First-principles data

Calculations on TaNbVN3 [P-6, hexagonal] with r2SCAN+SOC yield a ΔH_f of -1.24 eV per atom.
With revTPSS, we obtain for Li2ThGeSeS3 [Pm, monoclinic] (remark: doubtful: it includes the strain energy of another functional's geometry) a ΔH_f of -1.28 eV per atom.
With vdW-DF2, we obtain for Ir4As4TeSe3 [R3] a ΔH_f of -0.35 eV per atom.
Calculations on Hf2TaN3 [Immm, orthorhombic] with GGA-PBEsol yield a ΔH_f of -1.61 eV per atom.
With HSE06, we obtain for Zn2RuGa3 [R-3m, rhombohedral] (remark: doubtful: it includes the strain energy of another functional's geometry) a ΔH_f of -0.13 eV per atom.
Calculations on La2Ag3Al [Cm, monoclinic] with r2SCAN+SOC yield a ΔH_f of -0.36 eV per atom.
Calculations on KGaSi [P6_3/mmc, hexagonal] with rSCAN yield a ΔH_f of -0.16 eV per atom.
Calculations on MoSiGe [P3_212, trigonal] with GGA-PBEsol yield a ΔH_f of -0.36 eV per atom.
With r²SCAN, we obtain for TiOs2Pb [Fm-3m, cubic] a ΔH_f of 0.13 eV per atom.
With HSE06, we obtain for CuPd2In3 [P-3m1, trigonal] a ΔH_f of -0.49 eV per atom.
With AM05, we obtain for HfO2 [Pca2_1, orthorhombic] (remark: doubtful: it includes the strain energy of another functional's geometry) a ΔH_f of -3.51 eV per atom. As measured, HfO2 (monoclinic, P21/c) has a formation enthalpy of -1140 kJ/mol (298 K).
Calculations on RbAu3Te2 [P-3m1, trigonal] with GGA-PBEsol yield a ΔH_f of -0.27 eV per atom.